According to rVV10, monoclinic CdSn2Br6 (C2/m, monoclinic) has a density of 4.964 g/cm3, an average distance from each atom to its closest neighbor of 2.851 Å, a unit-cell parameter a of 14.77 Å, a lattice parameter b of 4.212 Å, a unit cell dimension c of 8.926 Å and a lattice angle β of the conventional cell of 91.97 degrees.
At the r²SCAN level, rhombohedral Ga2Al2P3N (R3m, rhombohedral) shows a density of 3.503 g/cm3, an average distance from each atom to its closest neighbor of 2.201 Å, a unit-cell parameter a of 3.679 Å, a unit cell dimension c of 36.43 Å and a mean distance between the nitrogen site and the 4 closest atoms of 2.124 Å.
According to r²SCAN, monoclinic ordered ZnSnSb1.5P0.5 (C2, monoclinic) has a density of 5.463 g/cm3, an average distance from each atom to its closest neighbor of 2.527 Å, a unit-cell parameter a of 13.73 Å, a lattice parameter b of 6.155 Å, a unit cell dimension c of 6.137 Å and a lattice angle β of the conventional cell of 116.4 degrees.
Experimentally, Ta3B2 (P4/mbm) has a density of 15.01 g/cm³ (D5a, tetragonal) and a = 6.176, c = 3.284 Å (U3Si2 type). According to r²SCAN, Ta3B2 (P4/mbm) has a density of 14.91 g/cm3, an average distance from each atom to its closest neighbor of 2.240 Å, a unit-cell parameter a of 6.183 Å, a unit cell dimension c of 3.289 Å and an average distance from the Ta site to its first coordination shell of 2.587 Å.
According to r²SCAN, monoclinic Si2S3O (C2, monoclinic) has a density of 2.260 g/cm3, an average distance from each atom to its closest neighbor of 1.880 Å, a unit-cell parameter a of 9.653 Å, a lattice parameter b of 5.669 Å, a unit cell dimension c of 5.226 Å and a lattice angle β of the conventional cell of 120.1 degrees.
At the PBEsol level, tetragonal RuCo2Ga3 (P4/mmm, tetragonal) shows a density of 9.766 g/cm3, an average distance from each atom to its closest neighbor of 2.494 Å, a unit-cell parameter a of 2.905 Å, a unit cell dimension c of 8.625 Å and a mean distance between the ruthenium site and the 8 closest atoms of 2.557 Å.
At the r²SCAN level, tetragonal ordered WTaSi3.5Ge0.5 (I4mm, tetragonal) shows a density of 9.790 g/cm3, an average distance from each atom to its closest neighbor of 2.627 Å, a unit-cell parameter a of 4.595 Å, a unit cell dimension c of 16.05 Å and a mean distance between the tantalum site and the 10 closest atoms of 2.683 Å.
According to r2SCAN+D3(BJ), monoclinic HfZrSnSe5Te (Cm, monoclinic) has a density of 6.173 g/cm3, an average distance from each atom to its closest neighbor of 2.675 Å, a unit-cell parameter a of 14.48 Å, a lattice parameter b of 3.831 Å, a unit cell dimension c of 9.166 Å and a lattice angle β of the conventional cell of 105.4 degrees.